First-principles data

tetragonal Zr$_{5}$GaIn$_{2}$ [I4/mcm]
functional: GGA-PBEsol
average volume per atom: 20.9 A^3/atom

Pt4Se3S [Pm-3m]
functional: GGA-PBEsol
average volume per atom: 17.2 A^3/atom